First-principles data

[r2SCAN+rVV10] MoSe₂ (2H polytype, P63/mmc) containing 6.7×10²⁰ Sb atoms per cm³ on 2.08% of its Se lattice sites, bulk vdW solid, neutral dopant array, undoped-host lattice parameters from r2SCAN+rVV10, site point group 3m (remark: not checked against measurements): mean nearest-neighbor distance of Sb = 2.733 Å, displacement of Sb from the lattice site = 0.26 Å, mean nearest-neighbor distance of the replaced atom in the undoped host = 2.530 Å